Calculated properties

Task: estimate the GGA-PBEsol result for K2ScCl5 (space group P4/mmm, #123).
Answer: V/N 30 A^3/atom